dissociative ionization of gaseous W(CO)(N2) to W(N2)⁺ + CO + 2e⁻ by electron impact; r²SCAN-D4//ωB97X-D3(BJ) (remark: not checked against measurements; a ground state's spin is unsure); thermochemical threshold energy at 0 K: 9.00 eV
non-crystalline Al2O3 carrying 7.2 OH per nm² of surface, O atom (bonded to C, and to Al of the surface) of intact adsorbed MeCHO, 0.90 nm⁻² coverage; r²SCAN ΔSCF on r²SCAN+rVV10 geometries (remark: not checked against measurements; one small patch, and a learned potential made the glass; the surface is metastable, as it has a lower form; at best metastable, as a reacted form is lower; less sure, as electrons probably drifted into a level that the hole pulls down); core-level O 1s binding-energy shift (relative to O bonded to C in gaseous MeCHO): 0.40 eV; final-state (screening) part of the O 1s shift (relative to O bonded to C in gaseous MeCHO): -1.42 eV
an isolated pair of neutral Al and Pb atoms, lowest electronic state found, relative to the separate atoms; scalar-relativistic ωB97M-V (remark: not checked against measurements; lacks spin-orbit coupling, which matters here); interaction energy (1 Å apart): 135.1 eV; interaction energy (1.1 Å apart): 87.09 eV; interaction energy (1.2 Å apart): 57.23 eV; interaction energy (1.3 Å apart): 38.15 eV; interaction energy (1.4 Å apart): 25.59 eV; interaction energy (1.5 Å apart): 17.12 eV
gas-phase reaction Al(CH3)3 + SiF(OH)(OSiH3)2 → Al(OSiF(OSiH3)2)(CH3)2 + CH4, second reactant: a molecular model of a silanol beside a fluoride; surface modeled: silica; ωB97X-D3(BJ) (remark: the new group bends back onto the metal, which a surface may not allow); Al-O distance (new bond in the first product): 1.73 Å; Al-O Mayer bond order (new bond in the first product): 0.98; Hirshfeld charge on the Al in the first product: 0.57 e
β-Si3N4(0001) with 6.0 OH and 6.0 NH per nm², reaction N-H* + Hf(NMe2)4 → N-Hf(NMe2)3* + HNMe2 (Hf(NMe2)4 = tetrakis(dimethylamido)hafnium) at a full inhibitor layer of (dimethylamino)trimethylsilane (bound by SiMe3(NMe2) + H* → SiC3H9* + C2H7N; 2.0 per nm²), 1.50 nm² cell, gas at 10 Pa; transition-state theory on r²SCAN+rVV10 (remark: not checked against measurements; from a constrained structure, not a true saddle; the slab has a lower form; with estimated vibrations); log10 of the prefactor of the reaction from the adsorbed state in s⁻¹ (250 °C): 12.4; log10 of the rate constant of the reaction from the adsorbed state in s⁻¹ (250 °C): -42.2
missing O atom near the interface of amorphous HfO2 with amorphous Al2O3, 1.9 Å into the amorphous HfO2 from interface 1, total charge +1, reaction: H in the O vacancy → the vacancy + H on a nearby anion; DFT-r2SCAN (remark: one path at one site in one model; not checked against measurements); forward barrier: 3.26 eV; reverse barrier: 0.36 eV; reaction energy (final less initial state): 2.90 eV
2×2 In adatom structure of clean InN(0001), reaction SiH4(g) → SiH3* + H* (dissociative adsorption; SiH3 goes to the In adatom and H to the In rest atom) at an adatom and the nearest rest atom (bare In and bare In), 1.30 nm² supercell; r²SCAN+rVV10 (remark: other bonds change too); zero-point correction to the activation barrier (from the adsorbed state): -0.07 eV; zero-point correction to the transition-state energy (relative to the separated reactants): -0.05 eV; zero-point correction to the reaction energy (from the separated reactants to the product): -0.04 eV
Ir (Fm-3m), free-standing 1.78 nm thick (111) film, 8 atomic layers, with 7.8 N atoms/nm² adsorbed in an ordered layer on the top face, 300 K, current along [10-1]; RPBE on rescaled r²SCAN geometries (remark: not checked against measurements); ballistic conductance per width (Fermi level shifted by -0.2 eV): 33.9 G₀/nm; ballistic conductance per width (Fermi level shifted by -0.1 eV): 34.2 G₀/nm; ballistic conductance per width (Fermi level shifted by +0.1 eV): 33.2 G₀/nm; ballistic conductance per width (Fermi level shifted by +0.2 eV): 32.9 G₀/nm
clean Ru(0001) surface, C atom (bonded to 3 H and C; one of 3 alike) of intact adsorbed tBuCOOH, 0.99 nm⁻² coverage; RPBE ΔSCF on r²SCAN+rVV10 geometries (remark: not checked against measurements; the hole is probably overscreened in this small cell; a charge-transfer final state, so the main line may lie higher); core-level C 1s binding-energy shift (relative to C bonded to 3 H and C in gaseous tBuCOOH, after adding the adsorbate-free surface's work function): -0.14 eV
a-InGaZnO (In:Ga:Zn = 10:1:1), In atom (bonded to 5 O at 2.00 to 2.17 Å), quenched sample no. 1, free of defects; r²SCAN with semicore states (remark: such values missed their lab check, which had only other elements; a learned potential made the glass; the sign means little, as η is near 1); quadrupole coupling C_Q of ¹¹⁵In: 214 MHz
HfO2 (amorphous, bare surface), reaction SiMe3(NMe2) → SiMe3* + NMe2* (dissociative adsorption), cell area 1.19 nm²; r²SCAN+rVV10 (remark: one patch of a glass that a learned potential made); length of the new Si-O bond in the product: 1.69 Å; length of the new N-Hf bond in the product: 2.05 Å
Si replacing Al in amorphous Al2O3 between molybdenum (110) electrodes, distance to the outermost electrode plane 3.1 Å, interface 1, in am-Al2O3, coordination 4 O, sheet density 8.9×10¹³ cm⁻²; DFT-HSE06 (remark: one site in one model; only its sign was checked against measurements); shift of the electron barrier (positive if the effective work function rises): -0.33 eV
SiFI3 adsorbate on the Si termination of hexagonal MoSi2(10-11); detailed balance with unit sticking on r²SCAN+rVV10//rev-vdW-DF2 (remark: the same calculation in rev-vdW-DF2 missed its lab check on binding energies); log10 of the desorption rate constant in s⁻¹ (200 °C): 10.6; log10 of the desorption rate constant in s⁻¹ (300 °C): 11.7; log10 of the desorption rate constant in s⁻¹ (400 °C): 12.4
N-adsorbed Ni(100) (θ = 1.0 N/nm², initially adsorbate-free surface), reaction NH3(g) → N(surface) + 3/2 H2(g), 0.96 nm² supercell; RPBE//r²SCAN+rVV10 (remark: r2SCAN+rVV10 missed its lab check; its electronic state is in doubt); mean reaction energy (from zero up to this coverage): 0.25 eV
α-quartz SiO2, (Ga_{Si} + C_{Si}) complex, defect charge -1, C1 point symmetry; HSE06 at r²SCAN's lattice; bond length C-O (the shortest at the defect): 1.327 Å
O–Si bond scission of SiO* to O* + Si* over Mo(110); harmonic transition-state theory on optB88-vdW//rev-vdW-DF2 (remark: the same calculation in rev-vdW-DF2 missed its lab check on barriers); log10 of the forward rate constant in s⁻¹ (200 °C): 11.9; log10 of the forward rate constant in s⁻¹ (300 °C): 12.1; log10 of the forward rate constant in s⁻¹ (400 °C): 12.2; log10 of the backward rate constant in s⁻¹ (300 °C, per site at unit coverages): 4.1; log10 of the reaction probability per collision from the gas (300 °C): 0.0
amorphous Si2N2O, reaction Si-O + HF → Si-F + H-O of one molecule with one Si-O bond, at one 1.63 Å bond picked for a low transition state, with the attacked Si bonded to 3 O and 1 N, and the leaving O to 2 Si at an angle of 120° to the bond; PBE0-D3(BJ) on r²SCAN+rVV10 geometries (remark: a learned potential made the glass; the attacked bond doesn't fully break); calculated gap of the cell at Γ (at the transition state): 5.96 eV; calculated gap of the cell at Γ (in the product): 6.00 eV
rutile cell of 8 TiO2 formula units with 2 Ti replaced with Sc and 1 O atom removed, lowest-energy config. found, stress = 0, s.g. Imm2; r²SCAN+rVV10 (remark: not checked against measurements); effective coordination number of Sc: 6; largest displacement of Sc from its ideal site: 0.10 Å; largest displacement of O from its ideal site: 0.16 Å
adlayer of OH on the Si-terminated (10-12) surface of NbSi2, supercell area of 1.53 nm²; optB88-vdW//rev-vdW-DF2 (remark: not checked against measurements); mean formation energy per adsorbate (0.7 per nm², against H2O(g) and H2(g)): -1.30 eV; mean formation energy per adsorbate (2.0 per nm², against H2O(g) and H2(g)): -1.29 eV; mean formation energy per adsorbate (3.9 per nm², against H2O(g) and H2(g)): -1.20 eV
Mo in place of one Al atom in the top plane of the Al(111) surface; BEEF-vdW on rescaled rev-vdW-DF2 geometries (remark: the same calculation in rev-vdW-DF2 missed its lab check on pure metals); substitution energy (Mo taken from solid Mo, Al returned to solid Al): -0.23 eV; segregation energy (from the like site 4.7 Å deep, negative if this site is favored): 0.73 eV
Cl-terminated Si0.5Ge0.5(100)-(2×1) (one Cl per dimer atom), recoil ejection of SiCl from the surface, SiCl recoiling as a unit along the outward normal, bound to the surface by 3 Si–Ge bonds, its Si initially 2.03 Å below the uppermost atom, 1.22 nm² supercell at 0 K; PBEsol on r²SCAN geometries (remark: not checked against measurements); frozen-atom removal energy (to take neutral SiCl far away with every atom frozen): 5.48 eV
rutile-type TiO2–GeO2 superlattice with (100) interfaces, single-domain P2/m phase at 0 K, repeating sequence of 3 and 3 cation layers, strain clamped at the stress-free state, undistorted rutile axes; DFT (LDA) (remark: the same calculation in r2SCAN+rVV10 missed its lab check; undoped rutile TiO2 comes out much too soft); mean static permittivity: 59.4; static permittivity normal to the layers: 26.7; static permittivity along a: 26.7; static permittivity along b: 39.9; static permittivity along c: 112
Si-terminated tetragonal WSi2(112) with an adlayer of Br atoms, supercell area of 1.24 nm²; r²SCAN+rVV10//rev-vdW-DF2 (remark: not checked against measurements); mean formation energy per adsorbate (0.8 per nm², against Br2(g)): -2.25 eV; mean formation energy per adsorbate (3.2 per nm², against Br2(g)): -2.16 eV; mean formation energy per adsorbate (4.8 per nm², against Br2(g)): -2.10 eV
aqueous cleavage of the Si-H bond of Si(OH)-H on an edge of a ten-atom cage cut from silicon and capped with H, as on a (100) face (a cluster model of silicon) by water, 3 additional explicit water molecules, pure water, associative mechanism; ωB97M-V/SMD//B3LYP-D4 (remark: this method missed its lab check); Gibbs energy barrier at 25 °C (largest rise from the reactants or any minimum reached first): 106.6 kJ/mol; log10 of the Eyring rate per bond in s⁻¹ (25 °C, in pure water): -5.9
polar orthorhombic (Pca21) HfO2 with Si on 6.25% of the cation sites, (111) film at +1% biaxial strain, one quasi-random Hf30Si2O64 cell, uniform polarization reversal through the tetragonal structure; r²SCAN+rVV10 (remark: not checked against measurements; the path passes a structure below both polar states; the tetragonal structure is distorted); switching barrier: 15.8 meV per formula unit
[Sn(H2PO4)(OH)3(H2O)2] dissolved in water, octahedral, singlet, ligand bound by 1 phosphoryl O, protonated at phosphoryl O ×2; ligand, in any protonation state: phosphate; B3LYP-D4/C-PCM with no outer waters; bond length from Sn to the ligand's phosphoryl O: 2.089 Å; shortest bond length from Sn to hydroxide: 1.996 Å; longest bond length from Sn to hydroxide: 2.041 Å; shortest bond length from Sn to water: 2.229 Å; longest bond length from Sn to water: 2.239 Å
second intermediate in the aqueous cleavage of the Zr-O bond of Zr(OH)3-OZr(OH)3 (a cluster model of ZrO2) by HF2⁻ with NH4⁺, 3 further explicit waters, etchant at 1 mol/L, its parts already together, a path on which the metal first binds the new group; at this point: with the bond whole and a new group other than water on the metal; ωB97M-V/SMD//B3LYP-D4; Zr-O Wiberg bond order (bond to the leaving group): 0.50; intrinsic atomic orbital charge on the central Zr: 1.76 e; intrinsic atomic orbital charge on the leaving O: -0.84 e; Zr-F Wiberg bond order (new bond): 0.66
Ruddlesden–Popper Sr3Sn2O7 (Cmc21); DFT (LDA) (remark: not checked against measurements); static dielectric constant (at 0 K): 15.3
atomic boron incorporated interstitially just below the (111)-oriented Cu surface, 2.0 × 10¹⁴ B atoms/cm², most stable position down to a depth of 2.15 Å; rev-vdW-DF2; height of B above the clean surface's top atoms: -0.67 Å; distance from B to the nearest Cu: 1.93 Å; Bader charge of B: -0.12 e
low-density a-InGaZnO4 (ρ = 5.24 g/cm³), O atom (bonded to 3 In and 1 Zn at 1.96 to 2.35 Å), quenched sample no. 3, free of defects; r²SCAN with semicore states (remark: such values missed their lab check; a learned potential made the glass); quadrupole coupling C_Q of ¹⁷O: 2.85 MHz
LiF surface with (100) orientation, reaction Li* + F* + 2 pyridine(g) → Li vacancy + LiF(py)2(g) (py = pyridine) at a top Li atom (originally bonded to 5 F), 1.18 nm² supercell; ωB97M-V//r²SCAN+rVV10 (remark: not checked against measurements); overall reaction energy per atom removed: 2.33 eV
[Zr(C3H4O3)(OH)2(H2O)3] dissolved in water, distorted pentagonal bipyramidal, singlet, ligand bound by 1 alcohol O and 1 carboxyl O; ligand, in any protonation state: L-lactate; B3LYP-D4/C-PCM with no outer waters; bond length from Zr to the ligand's alcohol O: 2.041 Å; bond length from Zr to the ligand's carboxyl O: 2.202 Å; shortest bond length from Zr to hydroxide: 2.013 Å; longest bond length from Zr to hydroxide: 2.056 Å; shortest bond length from Zr to water: 2.321 Å; longest bond length from Zr to water: 2.409 Å